Simulation summary

compound & symmetry & case & method & remark & result \\
\hline
BrCoF & #11 & keeping the CoFCl lattice & r²SCAN+rVV10 & - & mean distance to the nearest neighbour 2.190 Å; mean distance from the Br site to its 3 nearest neighbours 2.513 Å \\
As6B7N & #119 & keeping the B7NP6 lattice & DFT-r2SCAN & - & mean distance to the nearest neighbour 1.903 Å; mean distance from the As site to its 4 nearest neighbours 1.948 Å \\
CN2Ti4 & #139 & keeping the Hf4CN2 lattice & DFT-r2SCAN & - & mean distance to the nearest neighbour 2.191 Å; mean distance from the Ti site to its first shell of neighbours 2.261 Å \\
Cs2I6Po & #87 & +4.5% biaxial (001) strain at constant perpendicular cell length & DFT-r2SCAN & - & mean distance to the nearest neighbour 3.289 Å; shortest distance from Po to its first shell of neighbours 3.019 Å; longest distance from Po to its first shell of neighbours 3.028 Å \\
orthorhombic silver aluminate & - & under +2.4% shear between [001] and [010] & DFT-r2SCAN & - & mean distance to the nearest neighbour 1.904 Å; shortest distance from Ag to its first shell of neighbours 2.334 Å; longest distance from Ag to its first shell of neighbours 2.502 Å \\
NiPt & #123 & keeping the RuPt lattice & DFT-r2SCAN & - & mean distance to the nearest neighbour 2.715 Å; mean distance from the Ni site to its 12 nearest neighbours 2.728 Å \\
RhTa & #123 & keeping the TaPt lattice & DFT-r2SCAN & - & mean distance to the nearest neighbour 2.806 Å; mean distance from the Rh site to its 12 nearest neighbours 2.839 Å \\
K2NiF4-type dicalcium silicate & - & +3% biaxial (100) strain at constant perpendicular cell length & DFT-HSE06 & - & mean distance to the nearest neighbour 1.992 Å; shortest distance from O to its first shell of neighbours 1.784 Å; longest distance from O to its first shell of neighbours 1.838 Å \\
HgPb3Te6Zn2 & #12 & keeping the Pb3Sn2HgTe6 lattice & DFT-PBEsol & - & mean distance to the nearest neighbour 2.873 Å; mean distance from the Zn site to its 6 nearest neighbours 3.159 Å \\
GaN3Sc2 & #59 & keeping the Sc2AlN3 lattice & DFT-PBEsol & - & mean distance to the nearest neighbour 2.138 Å; mean distance from the Ga site to its 6 nearest neighbours 2.135 Å \\
Hf2Pt2ZnHg & C2/m & +1.6% biaxial strain in the (001) plane, other dimensions held & DFT-r2SCAN & - & mean distance to the nearest neighbour 2.745 Å; shortest distance from Zn to its first shell of neighbours 2.731 Å; longest distance from Zn to its first shell of neighbours 3.276 Å \\
AuRbS & #63 & keeping the CsAuS lattice & DFT-r2SCAN & - & mean distance to the nearest neighbour 2.719 Å; mean distance from the Rb site to its 13 nearest neighbours 3.847 Å \\
Ge2HfZr & #166 & keeping the HfTiGe2 lattice & DFT-r2SCAN & - & mean distance to the nearest neighbour 2.644 Å; mean distance from the Zr site to its 6 nearest neighbours 2.658 Å \\
As2BaCa2 & #164 & keeping the BaCa2P2 lattice & DFT-r2SCAN & - & mean distance to the nearest neighbour 2.988 Å; mean distance from the As site to its 4 nearest neighbours 2.917 Å \\
Cl6INa & #148 & - & DFT-PBEsol & - & mean distance to the nearest neighbour 2.545 Å; mean distance from the Cl site to its first shell of neighbours 2.500 Å \\
AcCs2LaS3Te & #6 & keeping the Cs2AcLaSeS3 lattice & DFT-r2SCAN & - & mean distance to the nearest neighbour 3.091 Å; mean distance from the Te site to its 3 nearest neighbours 3.230 Å \\
palladium diphosphide (PdP2) & #15 & -2.4% strain along [001], no Poisson relaxation & DFT-HSE06 & - & mean distance to the nearest neighbour 2.228 Å; shortest distance from P to its first shell of neighbours 2.192 Å; longest distance from P to its first shell of neighbours 2.322 Å \\
Hf2O8SiSn & #35 & keeping the Hf2SnTiO8 lattice & DFT-r2SCAN & - & mean distance to the nearest neighbour 1.953 Å; mean distance from the Si site to its 6 nearest neighbours 1.866 Å \\
BPbTi3 & #221 & keeping the Ti3GaB lattice & DFT-r2SCAN & - & mean distance to the nearest neighbour 2.292 Å; mean distance from the Pb site to its 12 nearest neighbours 2.993 Å \\
InTe2Y & #6 & keeping the YAlTe2 lattice & DFT-PBEsol & - & mean distance to the nearest neighbour 2.907 Å; mean distance from the In site to its 7 nearest neighbours 2.978 Å \\
Ga2GeN4Zn & #25 & keeping the ZnGa2SnN4 lattice & DFT-r2SCAN & - & mean distance to the nearest neighbour 1.924 Å; mean distance from the Ge site to its 4 nearest neighbours 1.935 Å \\
Au3Mg2Sb & #164 & keeping the Mg2Ir3Sb lattice & DFT-r2SCAN & - & mean distance to the nearest neighbour 2.626 Å; mean distance from the Au site to its first shell of neighbours 2.880 Å \\
Al2MnS2Se2 & #1 & - & DFT-HSE06 & doubtful: two programs disagree under PBEsol & mean distance to the nearest neighbour 2.327 Å; mean distance from the Al site to its 4 nearest neighbours 2.329 Å \\
CaMgRa2Se4 & #10 & keeping the Ba2MgCaSe4 lattice & DFT-r2SCAN & - & mean distance to the nearest neighbour 2.993 Å; mean distance from the Ra site to its 6 nearest neighbours 3.287 Å \\
Co3Ga2Ge & Cmmm & +1.2% shear strain between [100] and [001] & DFT-r2SCAN & - & mean distance to the nearest neighbour 2.441 Å; shortest distance from Co to its first shell of neighbours 2.417 Å; longest distance from Co to its first shell of neighbours 2.972 Å \\
IrMo & #123 & keeping the VIr lattice & DFT-r2SCAN & - & mean distance to the nearest neighbour 2.657 Å; mean distance from the Mo site to its 12 nearest neighbours 2.685 Å \\
PdTe4Ti & #164 & keeping the PtPdTe4 lattice & DFT-r2SCAN & - & mean distance to the nearest neighbour 2.740 Å; mean distance from the Ti site to its 6 nearest neighbours 2.801 Å \\
MgAu2F8 & C2/m & -4.5% biaxial strain in the (001) plane, other dimensions held & r²SCAN+D3(BJ) & - & mean distance to the nearest neighbour 1.914 Å; shortest distance from Au to its first shell of neighbours 1.905 Å; longest distance from Au to its first shell of neighbours 1.929 Å \\
MgSe2Sr & #166 & +1.5% biaxial (0001) strain at constant perpendicular cell length & DFT-r2SCAN & - & mean distance to the nearest neighbour 2.909 Å; shortest distance from Se to its first shell of neighbours 2.845 Å; longest distance from Se to its first shell of neighbours 3.100 Å \\
In2N7Sc3Y2 & #160 & -4.5% biaxial (0001) strain at constant perpendicular cell length & DFT-HSE06 & - & mean distance to the nearest neighbour 2.237 Å; shortest distance from Sc to its first shell of neighbours 2.195 Å; longest distance from Sc to its first shell of neighbours 2.223 Å \\
As4Ga3In4P3 & #160 & +3% strain along [0001], no Poisson relaxation & DFT-r2SCAN & - & mean distance to the nearest neighbour 2.513 Å; shortest distance from As to its first shell of neighbours 2.491 Å; longest distance from As to its first shell of neighbours 2.701 Å \\
orthorhombic copper germanate & #51 & +1% biaxial (001) strain at constant perpendicular cell length & r²SCAN+D3(BJ) & not the ground state & mean distance to the nearest neighbour 1.791 Å; shortest distance from Cu to its first shell of neighbours 1.939 Å; longest distance from Cu to its first shell of neighbours 1.939 Å \\